Calculated properties

half-Heusler NiScSb, carriers: electrons by HSE06 with spin-orbit coupling where it matters, at 300 K => n-type DOS effective mass m$_d$* at the HSE06 level 2.09 m_e
Cd$_5$HgO$_6$ (space group C2/m, no. 12) by HSE06 with spin-orbit coupling where it matters, at 300 K => n-type DOS effective mass m$_d$* at the HSE06 level 0.15 m_e
rh-indium oxide by HSE06 with spin-orbit coupling where it matters, at 300 K => n-type DOS effective mass m$_d$* at the HSE06 level 0.21 m_e
hafnium tungstate (space group C2/c, no. 15) by HSE06 with spin-orbit coupling where it matters, at 300 K => n-type DOS effective mass m$_d$* at the HSE06 level 1.58 m_e
Ga$_2$Si$_2$O$_7$ (space group C2/c, no. 15), carriers: electrons by HSE06 with spin-orbit coupling where it matters, at 300 K => n-type DOS effective mass m$_d$* at the HSE06 level 0.41 m_e
neodymium gallium borate (space group R32, no. 155) by HSE06 with spin-orbit coupling where it matters, at 300 K (remark: without spin-orbit coupling) => n-type DOS effective mass m$_d$* at the HSE06 level 0.60 m_e
BiGaO3 (space group Pcca) by HSE06 with spin-orbit coupling where it matters, at 300 K => n-type DOS effective mass m$_d$* at the HSE06 level 0.38 m_e
Er2Hf2O7 (space group Fd-3m) by HSE06 with spin-orbit coupling where it matters, at 300 K (remark: without spin-orbit coupling) => n-type DOS effective mass m$_d$* at the HSE06 level 0.58 m_e